Calculated properties

Calculations on rhombohedral Pd6Ba2GeAs(11-20) surface (R-3m) (t_film = 13.3 Å) with HSE06 (remark: doubtful: it includes the strain energy of another functional's geometry) yield a surface energy per unit area of 0.8 J/m².
Calculations on orthorhombic AlRu3NbTi(010) surface (Amm2) (t_film = 8.6 Å) with r2SCAN yield a mean nearest-neighbour distance of 2.591 Å, a separation of the film's two opposite outermost atomic planes of 6.567 Å and a minimum atomic pair distance r_min of 2.532 Å.
With r2SCAN+D3(BJ)-ATM, we obtain for monoclinic NbVO4(110) surface (C2/m) (t_film = 11.0 Å) a maximum local spin moment of 1.590 μ_B.
Calculations on a neutral Sc-on-Al antisite in ScZnGaAl (Pmmm) (32-atom cell, from the pure elements) with r2SCAN+SOC (remark: doubtful: it includes the strain energy of another functional's geometry) yield a formation enthalpy of 0.5 eV.
With HISS, we obtain for the (001) surface of Sr2CuP2O8 (C2/m) (12.6 Å film) (remark: not the ground state) a calculated band gap of 4.7 eV.
Calculations on PtNi5Al6 (Pmmm) with r2SCAN yield a D(E) averaged from about 0.4 eV below to about 0.4 eV above EF of 0.414 states/eV per atom.
Calculations on a sheet of GeSeTe (Pmm2) (3 layers) with r2SCAN+D3(BJ) yield a D(E) averaged from about 0.2 eV below to about 0.2 eV above EF of 0.262 states/eV per atom.
With PBEsol+DMFT, we obtain for a chromium-for-zirconium substitution (Cr_Zr) in hexagonal Zr3O (P6_322) (1/18 substitution) a largest long-lived d-shell local moment in the paramagnetic state of 4.254 μ_B and a largest instantaneous d-electron local moment of 4.367 μ_B.
Calculations on tetragonal Co4NbTi5 (P4/mmm) with PET-OMat-S (machine-learned potential) yield a lowest Γ-point phonon frequency excluding acoustic modes (imaginary reported as negative) of 61.80 cm-1.
Calculations on L21 AlNi2Hf with TM yield a D(E) averaged from about 0.2 eV below to about 0.2 eV above EF of 0.712 states/eV per atom and an average band velocity magnitude at EF of 3.721 10⁵ m/s.
Calculations on a 2D slab of AlLiP2S6 with optB88-vdW yield an E_vac − E_VBM of 6.4 eV.
With r2SCAN, we obtain for triclinic In6IrSe2S (P1) a D(E) averaged from about 0.4 eV below to about 0.4 eV above EF of 0.217 states/eV per atom, a Voigt–Reuss–Hill shear modulus of 14.30 GPa, a Hill-averaged Young's modulus of 37.04 GPa and a νH of 0.295.
With r2SCAN, we obtain for a neutral S interstitial in HgZnS2 (Pm) (24-atom cell) a maximum atomic displacement in the host lattice of 1.188 Å.
Calculations on the (010) surface of TiCo6Al5 (Cmmm) (12.0 Å film) with HSE12 yield a D(E) averaged from about 0.2 eV below to about 0.2 eV above EF of 0.181 states/eV per atom.
With MACE-MPA-0 (machine-learned potential), we obtain for a neutral O vacancy (next to 4 Sc) in YSc2O4 (Cmcm) (42-atom cell, from the pure elements) a formation enthalpy of 6.5 eV.
With HSE06, we obtain for a neutral Ga vacancy (site 4 of 4) in Ga2AlP2As (Pmm2) (24-atom cell, from the pure elements) (remark: doubtful: it includes the strain energy of another functional's geometry) a formation enthalpy of 5.3 eV.
With r2SCAN+SOC, we obtain for a sulfur-for-chlorine substitution (S_Cl) (site 2 of 2) in rhombohedral PbAgNa2Cl6 (R3) (1/24 substitution) (remark: doubtful: it includes the strain energy of another functional's geometry) a ΔE_sub of 2.1 eV.
When Sc2S3 (Fddd) is measured, the formation enthalpy is -1171.5 kJ/mol (298 K). Calculations on monoclinic discandium trisulfide (Sc2S3) (C2/c) with PBEsol yield a formation enthalpy of -2.0 eV per atom.
Calculations on a selenium-for-arsenic substitution (Se_As) in trigonal In4PAsSb2 (P3m1) (1/4 substitution) with PBEsol yield a calculated HOMO-LUMO energy gap ΔEHL of 0.000 eV.
With LDA, we obtain for tetragonal AlZnPdRh(110) surface (P4mm) (t_film = 8.5 Å) a D(E) averaged from about 0.2 eV below to about 0.2 eV above EF of 0.356 states/eV per atom.
With r2SCAN, we obtain for a zinc-for-mercury substitution (Zn_Hg) in trigonal HgCd5S3Se3 (P3m1) (1/4 substitution) a cell length a of 4.241 Å, a unit cell dimension c of 20.73 Å, an average bond length at the dopant site (4 nearest neighbors) of 2.471 Å and a lattice volume change on a per-atom basis of -1.094 %.
With PBEsol, we obtain for hexagonal InNi2Mg (P6_3/mmc) (remark: without LO-TO splitting) a top zone-centre optical mode of 320 cm-1.
With BEEF-vdW, we obtain for a sheet of Sn2S3 (P21/m) (1 layer) a cleavage energy Ecl of 0.2 J/m².
With HISS, we obtain for a germanium-for-silicon substitution (Ge_Si) (3-fold site) in monoclinic PtLaSi2 (C2/c) (1/16 substitution) a D(E) averaged from about 0.4 eV below to about 0.4 eV above EF of 0.286 states/eV per atom.
Calculations on an aluminum-for-mercury substitution (Al_Hg) (site 2 of 2) in trigonal CdHgMgTe3 (P3m1) (1/6 substitution) with PBEsol yield a calculated HOMO-LUMO energy gap ΔEHL of 0.000 eV.
In experiments on bulk BaZnOS (orthorhombic), the band gap is 3.9 eV. Calculations on the (100) facet of orthorhombic barium zinc oxysulfide (BaZnOS) (Pca2_1) (t_film = 9.4 Å) with HSE06 yield a calculated band gap of 3.2 eV.
Calculations on the (110) surface of MgRhSb (F-43m) (13.1 Å film) with PBEsol yield a WF of 4.2 eV.
Calculations on HfZrRu2Co8 (P-4m2) with r2SCAN yield an average volume per atom of 13 Å^3/atom.
With HSE06, we obtain for Pb2AlTaO6 (R-3) a calculated widest DOS gap near the Fermi level EF of 3.782 eV and a calculated HOMO-LUMO energy gap ΔEHL of 3.782 eV.
With HSE03, we obtain for a lead-for-aluminum substitution (Pb_Al) in cubic AlCu4 (P2_13) (1/8 substitution) a D(E) averaged from about 0.4 eV below to about 0.4 eV above EF of 0.194 states/eV per atom.
Calculations on monoclinic In2Ni2Ca(110) surface (C2/m) (t_film = 11.1 Å) with PBEsol yield a D(E) averaged from about 0.2 eV below to about 0.2 eV above EF of 0.674 states/eV per atom.
Calculations on a chromium-for-aluminum substitution (Cr_Al) in A15 AlV3 (1/8 substitution) with PBEsol yield a ΔE_sub of 0.0 eV.